First-principles data

crystal & symmetry & method & remark & formation energy per atom [eV/atom] \\
\hline
monoclinic Cs$_{2}$SnGeF$_{2}$Br$_{4}$ & #6 & r2SCAN+SOC & - & -1.82 \\
tetragonal CaPdRuSi$_{2}$ & #119 & rSCAN & doubtful: it includes the strain energy of another functional's geometry & -0.80 \\
triclinic Nb$_{3}$Mo$_{2}$WRu$_{3}$Ni$_{3}$ & #2 & SevenNet-l3i5 (machine-learned potential) & - & -0.09 \\
tetragonal InBSb$_{2}$ & #115 & TM & - & 0.42 \\
hexagonal LuInGa & #187 & BEEF-vdW & - & -0.32 \\
hexagonal Ti$_{6}$PdAs$_{2}$ & #189 & hybrid DFT (HSE06) & - & -0.75 \\
orthorhombic ordered MgSe$_{0.25}$Te$_{0.75}$ & #65 & r2SCAN+SOC & doubtful: it includes the strain energy of another functional's geometry & -1.07 \\
monoclinic Sc$_{6}$SbAs$_{2}$Se$_{3}$ & #12 & DFT-PBEsol & - & -1.50 \\
TaNbCr4 & F-43m & MACE-MPA-0 (machine-learned potential) & - & -0.08 \\
elpasolite Cs$_{2}$NaLuBr$_{6}$ & #225 & hybrid DFT (HSE06) & - & -2.04 \\
monoclinic Ca$_{2}$AlGaO$_{5}$ & #8 & SCAN+rVV10 & - & -3.05 \\
Cu3AuN & Pm-3m & optB88-vdW & - & 0.14 \\
cubic Li$_{2}$TiTeO$_{6}$ & #225 & DFT (r2SCAN) & - & -2.06 \\
Sr2HfPtO6 & C2/m & r2SCAN+D3(BJ)-ATM & doubtful: it includes the strain energy of another functional's geometry & -2.74 \\
trigonal RbLiPtF$_{6}$ & #149 & SevenNet-0 (machine-learned potential) & - & -2.11 \\
monoclinic Cd$_{3}$Pt$_{6}$CoNi$_{2}$ & #12 & MACE-MPA-0 (machine-learned potential) & - & -0.08 \\